First-principles data

| formula | symmetry | case | theory | calculated band gap [eV] |
|---|---|---|---|---|
| FeIn$_{12}$Os$_3$ | Amm2, #38 | - | WC | 0.3 |
| BiMg$_4$Pd | - | thin (001)-oriented layer, approximately 10 Å thick, indexed in the ordered unit cell, with In on the outermost Mg sites | HSE06 | 0.0 |
| In$_2$Nb$_5$(001) | C2/m, #12 | 14.7-Å-thick slab | r2SCAN+SOC | 0.0 |
| Ca$_2$MgS$_3$(100) | Immm, #71 | 11.6-Å-thick slab | HISS | 3.2 |
| AlHf$_3$Ru$_4$ | Pmmm, #47 | - | WC | 0.0 |
| CoIrNiRh(11$\bar{2}$0) | R3m, #160 | 6.6-Å-thick slab | r2SCAN | 0.0 |
| Cu$_7$Zn$_2$ | - | thin (10$\bar{1}$0)-oriented layer, thickness: approx. 12 Å | OFR2 | 0.0 |
| Fr$_3$IO(10$\bar{1}$0) | P6$_3$/mmc, #194 | 7.0-Å-thick slab | TM | 1.5 |